First-principles data

amorphous Si46N32C26H28 (SiCN:H, [H] = 21 at.%), reaction Si-N + HF → Si-F + H-N of one molecule with one Si-N bond, one representative bond, length 1.79 Å, reacting Si center with 3 N and 1 C neighbors, departing N with 3 Si at 116° and 120° relative to the bond by rev-vdW-DF2 on r2SCAN+rVV10 geometries (remark: not checked against measurements; the glass is a bond-switching model; this glass's gap and easiest reactions may be those of defects) → energy of the molecule beside the bond before it reacts (relative to the free gas and the empty glass) -0.68 eV
perovskite SrHfO3 with 2 La for Sr and 1 Sr vacancy in 8 formula units, lowest arrangement found, stress-free, space group Pm, pseudocubic axes a ≤ b ≤ c by PBEsol on r2SCAN+rVV10 geometries (remark: this method missed its lab check) → optical permittivity along a 4.50, optical permittivity along b 4.49, optical permittivity along c 4.51
sulfur-doped GaAs (F-43m) with a dopant concentration of 8.1×10²⁰ atoms/cm³ (3.7% of the arsenic replaced), periodically repeated neutral dopants, lattice constants fixed at the undoped r2SCAN values by r²SCAN (remark: not checked against measurements; rough, as the carriers share unlike valleys) → calculated change in the band gap from the dopants' lattice strain alone -0.028 eV
monoclinic gallium sesquioxide, substitutional F on the O site, threefold-coordinated O site with two octahedral Ga neighbors, charge state +1, free-carrier scattering neglected, defect concentration 1×10²⁰ cm⁻³, lattice parameters b < c < a by HSE06 (partly with r2SCAN force constants) + T-matrix and Boltzmann transport (remark: the same calculation in r2SCAN missed its lab check on dopants that give free carriers; the defect's scattering is probably a little low) → lattice thermal conductivity at 300 K (along a) 11.8 W/(m K), lattice thermal conductivity at 300 K (along b) 18.5 W/(m K), lattice thermal conductivity at 300 K (perpendicular to a and b) 15.8 W/(m K)
gaseous Si(CH2tBu)F3⁺, doublet, in loosely held pieces, cation of: trifluoro(neopentyl)silane by ωB97X-D3(BJ) → Hirshfeld charge on the Si atom 0.59 e, least positive Hirshfeld charge on one F atom -0.19 e, most positive Hirshfeld charge on one F atom -0.18 e, Hirshfeld spin population on the Si atom 0.14, Hirshfeld spin population on each F atom 0.01
H-precovered 4H-SiC(000-1) surface with bilayer steps, bare only where the reaction needs open sites, reaction SiCl3CH3(g) → SiCl2CH3* + Cl* (dissociative adsorption; SiCl2CH3 goes to the C atom and Cl to the Si atom) at an atom of a step's edge and a top atom bonded to it (bare Si and bare C), 2.62 nm² surface cell by r2SCAN+rVV10 (remark: not checked against measurements) → adsorption energy before reaction (negative if bound) -0.54 eV, reaction energy (from the separated reactants to the product) -3.23 eV
initially bare Cu(111), after adding 9.1 Cl per nm², one impact of a neutral 25 eV Ar atom, incident along the normal, aimed at a point 0.1 Å from the middle of the widest gap between the top atoms, on a line that passes 0.09 Å from Cu 0.5 Å below the top and 1.39 Å from Cu 2.5 Å below the top, slab at 0 K, depths below the host's highest atom, negative above it by r2SCAN molecular dynamics (remark: one trajectory, not a mean) → depth of the projectile (at 1.2 fs) -3.49 Å, depth of the projectile (at 7.1 fs) -2.84 Å, depth of the projectile (at 13 fs) -2.19 Å, depth of the projectile (at 19 fs) -1.54 Å, depth of the projectile (at 25.5 fs) -0.91 Å, depth of the projectile (at 28.3 fs) -0.75 Å
InGaZnO4 in a low-density amorphous state at 5.24 g/cm³, O atom (bonded to 1 In, 1 Ga and 1 Zn; 2.47 Å from the defect) at interstitial H (charge +1; as a hydroxyl; nearest metals Ga at 2.3 Å, Zn at 2.6 Å, In at 2.6 Å, Zn at 3.1 Å and Zn at 3.4 Å) by HSE06 on r2SCAN geometries (remark: such values missed their lab check; a learned potential made the glass) → quadrupole coupling C_Q of ¹⁷O 4.87 MHz
gaseous Rh(NH2)3, name: triamidorhodium by ωB97X-D3(BJ) → Rh-N distance (center to ligand) 1.832 Å, N-Rh-N angle 120 degrees
gaseous NiCl(PH3), name: chloro(phosphine)nickel by ωB97M-V//ωB97X-D3(BJ) (remark: not checked against measurements) → adiabatic electron affinity 0.90 eV
gas-phase dissociative electron attachment e⁻ + GaMe3(NCMe) → GaMe2(NCMe)⁻ (as loosely held pieces) + CH3, NCMe: acetonitrile by B2GP-PLYP-D3(BJ)//ωB97X-D3(BJ) (remark: not checked against measurements) → thermochemical threshold energy at 0 K 2.29 eV
amorphous mixed oxide of indium, gallium and zinc in the atomic proportions 2:1:1, O atom (neighbours Ga at 1.87 Å (which has 4 O), Zn at 1.96 Å (4 O), In at 2.20 Å (5 O); H at 2.24 Å; 2.24 Å from the defect) at an O vacancy holding two H (charge +1; as two H on metals; the missing O was bonded to 1 In, 1 Ga and 1 Zn; nearest metals Zn at 1.7 Å, Ga at 2.0 Å, In at 2.3 Å, Ga at 2.8 Å and Zn at 3.6 Å) by LAK on r2SCAN geometries (remark: a learned potential made the glass; the structure isn't a minimum in HSE06; this form is never the stable one in HSE06) → isotropic ¹⁷O hyperfine coupling -29.0 MHz, principal ¹⁷O hyperfine value (smallest in size) -11.5 MHz, principal ¹⁷O hyperfine value (middle in size) -11.7 MHz, principal ¹⁷O hyperfine value (largest in size) -63.9 MHz
zinc-blende GaAs (F-43m), Mo on Ga's site by DD-RSH-CAM → highest stable charge 1 e, lowest stable charge -1 e
clean TiN(100), reaction HfCp2Cl2 → Hf(C5H5)Cl2* + C5H5* (HfCp2Cl2 = dichlorobis(cyclopentadienyl)hafnium), 1.16 nm² periodic slab, gas held at 10 Pa by transition-state theory on optB88-vdW//r2SCAN+rVV10 (remark: r2SCAN+rVV10 missed its lab check on sticking probabilities; the path was followed in a higher electronic state) → Arrhenius activation energy of the reaction from the adsorbed state (250 °C) 1.04 eV, log10 of the rate constant of the reaction from the adsorbed state in s⁻¹ (250 °C) 2.6, log10 of the reverse rate constant in s⁻¹ (250 °C) -6.5, log10 of the reaction probability per collision (250 °C) -3.5
loss of SiH3 from SnH2(SiH3) to give SnH2 in the gas phase by PBE0-D3(BJ)//ωB97X-D3(BJ) (remark: not checked against measurements) → bond dissociation energy at 0 K 1.80 eV
H-free a-SiO_xC_y with 9 at.% C (cell composition Si42C10O64), one H2O molecule, passing through a ring of 7 Si and 7 O at one periodic cell's bottleneck, centred 2.28 Å from the nearest atom of the undisturbed structure, closest contact 1.88 Å between H of the gas and O of the glass by PBE0-D3(BJ) on r2SCAN+rVV10 geometries (remark: not checked against measurements; the glass is a bond-switching model; for the intact gas, which may also react with the glass) → barrier to permeation (highest point of the easiest path through the glass, relative to the free gas) 0.19 eV, barrier to diffusion (highest point of the easiest path through the glass, relative to the lowest site) 1.00 eV